First-principles data

Within PBEsol, a (001)-oriented surface of MgPd<sub>2</sub>As (magnesium palladium arsenide) [Cmcm] (slab thickness = 3.6 Å) is found to have a surface energy of 1.48 J/m².